Q: What does r2SCAN give for La7Rh4Ir in No. 8?
A: The shear modulus μ is 17.2 GPa, the E is 47.1 GPa, the Poisson ratio is 0.37, the density is 7.83 g/cc, the hydrostatic bulk modulus is 58.8 GPa and the AU is 1.4.

Task: estimate the r2SCAN result for Ca2ZnWO6 in No. 12.
Answer: mh* (∥ b) 0.53 mₑ, valence-band hole effective mass at an angle of 7° to c 0.71 mₑ and hole effective mass at 7° from the normal to the bc plane 19 mₑ

Task: estimate the r2SCAN+rVV10 result for PbAlCl5 in No. 15.
Answer: mean Bader effective charge QB of Pb 1.38 e, mean Bader effective charge QB of Al 2.46 e and mean Bader effective charge QB of Cl -0.77 e

Task: estimate the r2SCAN+rVV10 result for SrLaCuSe2S in No. 63.
Answer: electric field gradient Vzz at Se 11.6 ×10²¹ V/m², η of the EFG at Se 0.28, electric field gradient Vzz at S 6.37 ×10²¹ V/m², η of the EFG at S 0.73, absolute value of the nuclear quadrupole coupling constant of sulfur 10.7 MHz and highest nuclear quadrupole resonance frequency of sulfur 5.80 MHz

Q: What does r2SCAN+U give for K2BaFeO4 in No. 82?
A: The magnetic moment is 0.00 μB/atom.

Task: estimate the r2SCAN+rVV10 result for FrLiMgTe2 in No. 119.
Answer: electric field gradient Vzz at Mg 0.43 ×10²¹ V/m², η of the EFG at Mg 0.00, absolute value of the nuclear quadrupole coupling constant of magnesium 2.07 MHz, highest nuclear quadrupole resonance frequency of magnesium 0.620 MHz, electric field gradient Vzz at Te 9.88 ×10²¹ V/m² and η of the EFG at Te 0.88

Task: estimate the r2SCAN result for Mg2ZnAl in No. 8.
Answer: atomic volume 18.5 A^3/atom

Task: estimate the r2SCAN result for ScMg2Al in No. 47.
Answer: CIE L* 80, a* (CIELAB colour) 0.00, b* (CIELAB color) 4 and chroma in the CIE L*a*b* colour space 4